DFT-r2SCAN gives Ir2WSi2 [P-3m1, trigonal] a room-temperature resistivity of 35.4 μΩ·cm.
DFT-r2SCAN predicts that PdMg5 [P-62m] has a room-temperature resistivity of 6.5 μΩ·cm.
DFT-r2SCAN predicts that Pt3Rh [P63/mmc] has a room-temperature resistivity of 28.2 μΩ·cm.
DFT-PBEsol gives Cu2PtTi [Cmcm, orthorhombic] a room-temperature resistivity of 62.3 μΩ·cm.